Simulation summary

When Hg$_6$Se$_5$Te (space group P$\bar{3}$m1) is calculated with GGA-PBEsol, the formation energy is -0.10 eV/atom.
When Co5Al4Pb (space group P4/mmm) is calculated with r²SCAN (remark: doubtful), the volume is 12.6 Å³/atom.
When TiRu4In (space group F-43m) is calculated with PET-OMat-S (machine-learned potential), the formation energy is 0.05 eV/atom.
We ran MACE-MPA-0 (machine-learned potential) on niobium dioxide (NbO$_2$) (space group P6$_3$/mmc) (remark: doubtful: it includes the strain energy of another functional's geometry) and found that its formation energy is -2.31 eV/atom. Experiment gives NbO2 (I41/a) a formation enthalpy of -796.2 kJ/mol (298 K).